r2SCAN+rVV10 gives In3AsSe3 (space group Pm) a bulk modulus B of 34 GPa.
PET-OMat, by heating in classical dynamics gives Co3Ga4 (space group I-4m2, no. 119) (temperature: 1600) a first structural phase transition temperature (change in average-structure symmetry, MD with a universal MLIP) of 250 K.
PBEsol gives CsTa3Si6N12 (space group P-62m, no. 189) (compare: mixture) a GGA-PBEsol atomic volume of 12.97 Å^3/atom, an energy of formation ΔEf (GGA-PBEsol) of -1.192 eV/atom and a maximum local magnetic moment (PBEsol) of 0.00 μ_B.
r2SCAN, against HSE06's band edges gives tin substituting for antimony in CsSbSe2 (space group P21/c, no. 14) a donor ionization energy of 1.29 eV, a trap depth of the deepest defect level, relative to the nearest band edge of 1.02 eV and an acceptor level above the VBM of 1.02 eV.
r2SCAN+rVV10 gives SeS2 (space group C2, no. 5) a heat of formation of 0.05 eV/atom.
r2SCAN gives GeSeS (space group P42/nmc) a heat of formation of -0.29 eV/atom.
HSE06+D3 gives Li2CdGeS4 (space group Pmn21, no. 31) a theoretical lowest direct bandgap of 3.63 eV and a density of 3.36 g/cm3. As measured, Li2CdGeS4 (Pmn21) has an optical gap of 3.15 eV (powder, direct, diffuse reflectance).
HSE06 gives SnIr2Te2S (space group Pm, no. 6) a theoretical lowest direct bandgap of 1.20 eV.
r2SCAN, with faces that a learned potential relaxed and DFT didn't predicts that Mn4Fe10Si4Bi5 (space group Cmmm, no. 65) (face: (1 1 1)) has an E_f (5 nm NP, from slabs relaxed by MLIP, not DFT) of 0.223 eV/atom.
r2SCAN+rVV10 predicts that InGa3Sb3As (space group Pmn21) has a bulk modulus B of 56 GPa.
r2SCAN+rVV10 gives Ca4Bi2O (space group I4/mmm, no. 139) a net magnetization of 0.00 Bohr magnetons per atom.
r2SCAN, averaged at 300 K, over all directions gives MgZnS2 (space group I-42d) a mean hole effective mass mh* of 1.14 m0.